Calculated properties

Ge7C [#156] / DFT (PBEsol) / crystal density 5.364 g/cm3 / nearest-neighbor distance averaged over all atoms 2.287 Å / unit-cell edge length a 3.830 Å / unit cell dimension c 12.68 Å / mean distance d_avg of the 4 nearest atoms from the C site 2.212 Å
SnSi7 [#215], (001) biaxial strain, ε = +0.5% / DFT (PBE) / crystal density 2.938 g/cm3 / nearest-neighbor distance averaged over all atoms 2.420 Å / shortest Sn–neighbor distance in the first coordination shell 2.551 Å / d_max from Sn to its first coordination shell 2.551 Å / strain component in the direction normal to (001) -0.385 %